DFT results

We ran scalar-relativistic r2SCAN on a neutral Cr atom interacting with a neutral Ga atom in vacuum (lowest electronic state found, relative to the separate atoms) (remark: not checked against measurements) and found that its interatomic potential energy U(r) at r = 1.2 Å is 38.96 eV, its interatomic potential energy U(r) at r = 1.3 Å is 25.08 eV, its interatomic potential energy U(r) at r = 1.4 Å is 16.24 eV, its interatomic potential energy U(r) at r = 1.5 Å is 10.59 eV, its interatomic potential energy U(r) at r = 1.6 Å is 6.794 eV and its interatomic potential energy U(r) at r = 1.8 Å is 2.306 eV.

We ran scalar-relativistic Hartree-Fock on a neutral K atom interacting with a neutral Rh atom in vacuum (lowest electronic state found, relative to the separate atoms) (remark: not checked against measurements) and found that its interatomic potential energy U(r) at r = 0.6 Å is 881.4 eV, its interatomic potential energy U(r) at r = 0.7 Å is 528.4 eV, its interatomic potential energy U(r) at r = 0.8 Å is 311.2 eV, its interatomic potential energy U(r) at r = 0.9 Å is 187.6 eV, its interatomic potential energy U(r) at r = 1 Å is 117.3 eV and its interatomic potential energy U(r) at r = 1.1 Å is 75.77 eV.

We ran scalar-relativistic PBE0 on a neutral Si atom interacting with a neutral Os atom in vacuum (lowest electronic state found, relative to the separate atoms) (remark: not checked against measurements; lacks spin-orbit coupling, which matters here) and found that its interatomic potential energy U(r) at r = 1.5 Å is 8.056 eV, its interatomic potential energy U(r) at r = 1.6 Å is 3.039 eV, its interatomic potential energy U(r) at r = 1.8 Å is -2.319 eV and its interatomic potential energy U(r) at r = 2 Å is -4.122 eV.

We ran scalar-relativistic ωB97M-V on an isolated pair of neutral S and Pd atoms (lowest electronic state found, relative to the separate atoms) (remark: not checked against measurements) and found that its interatomic potential energy U(r) at r = 2 Å is -2.227 eV.

When an isolated pair of neutral H and Na atoms (lowest electronic state found, relative to the separate atoms) is calculated with scalar-relativistic PBE0 (remark: not checked against measurements), the interatomic potential energy U(r) at r = 0.25 Å is 182.1 eV, the interatomic potential energy U(r) at r = 0.3 Å is 120.2 eV, the interatomic potential energy U(r) at r = 0.35 Å is 82.53 eV, the interatomic potential energy U(r) at r = 0.4 Å is 58.81 eV, the interatomic potential energy U(r) at r = 0.45 Å is 43.42 eV and the interatomic potential energy U(r) at r = 0.5 Å is 33.13 eV.

When a neutral F atom interacting with a neutral Cs atom in vacuum (lowest electronic state found, relative to the separate atoms) is calculated with scalar-relativistic PBE0 (remark: not checked against measurements), the interatomic potential energy U(r) at r = 1.8 Å is -2.891 eV and the interatomic potential energy U(r) at r = 2 Å is -4.516 eV.

When a neutral B atom interacting with a neutral Si atom in vacuum (lowest electronic state found, relative to the separate atoms) is calculated with scalar-relativistic ωB97M-V (remark: not checked against measurements), the interatomic potential energy U(r) at r = 0.3 Å is 795.3 eV, the interatomic potential energy U(r) at r = 0.35 Å is 562.3 eV, the interatomic potential energy U(r) at r = 0.4 Å is 403.6 eV, the interatomic potential energy U(r) at r = 0.45 Å is 294.3 eV, the interatomic potential energy U(r) at r = 0.5 Å is 218.2 eV and the interatomic potential energy U(r) at r = 0.6 Å is 126.4 eV.

When an isolated pair of neutral He and Sb atoms (lowest electronic state found, relative to the separate atoms) is calculated with scalar-relativistic ωB97M-V (remark: not checked against measurements), the interatomic potential energy U(r) at r = 0.1 Å is 6847.8 eV, the interatomic potential energy U(r) at r = 0.125 Å is 4729.6 eV, the interatomic potential energy U(r) at r = 0.15 Å is 3449.8 eV, the interatomic potential energy U(r) at r = 0.2 Å is 2057.9 eV, the interatomic potential energy U(r) at r = 0.25 Å is 1331.9 eV and the interatomic potential energy U(r) at r = 0.3 Å is 892.7 eV.

When a neutral Co atom interacting with a neutral Cu atom in vacuum (lowest electronic state found, relative to the separate atoms) is calculated with scalar-relativistic ωB97M-V (remark: not checked against measurements), the interatomic potential energy U(r) at r = 0.6 Å is 632.4 eV, the interatomic potential energy U(r) at r = 0.7 Å is 361.2 eV, the interatomic potential energy U(r) at r = 0.8 Å is 218.5 eV, the interatomic potential energy U(r) at r = 0.9 Å is 132.5 eV, the interatomic potential energy U(r) at r = 1 Å is 80.23 eV and the interatomic potential energy U(r) at r = 1.1 Å is 48.98 eV.

When a neutral Pb atom interacting with a neutral Bi atom in vacuum (lowest electronic state found, relative to the separate atoms) is calculated with scalar-relativistic PBE0 (remark: not checked against measurements), the interatomic potential energy U(r) at r = 0.45 Å is 8678.1 eV, the interatomic potential energy U(r) at r = 0.5 Å is 6109.6 eV, the interatomic potential energy U(r) at r = 0.6 Å is 3299.0 eV, the interatomic potential energy U(r) at r = 0.7 Å is 1914.3 eV, the interatomic potential energy U(r) at r = 0.8 Å is 1153.3 eV and the interatomic potential energy U(r) at r = 0.9 Å is 718.0 eV.

We ran scalar-relativistic MP2 on a neutral Ar atom interacting with a neutral K atom in vacuum (lowest electronic state found, relative to the separate atoms) (remark: not checked against measurements) and found that its interatomic potential energy U(r) at r = 1.6 Å is 15.00 eV, its interatomic potential energy U(r) at r = 1.8 Å is 7.768 eV, its interatomic potential energy U(r) at r = 2 Å is 3.895 eV, its interatomic potential energy U(r) at r = 2.2 Å is 1.918 eV, its interatomic potential energy U(r) at r = 2.4 Å is 0.943 eV and its interatomic potential energy U(r) at r = 2.6 Å is 0.474 eV.

When a neutral He atom interacting with a second neutral He atom in vacuum (lowest electronic state found, relative to the separate atoms) is calculated with scalar-relativistic ωB97M-V (remark: the same calculation in r2SCAN missed its lab check on noble gases' repulsion below 80 eV), the interatomic potential energy U(r) at r = 2 Å is 0.051 eV and the interatomic potential energy U(r) at r = 2.2 Å is 0.019 eV.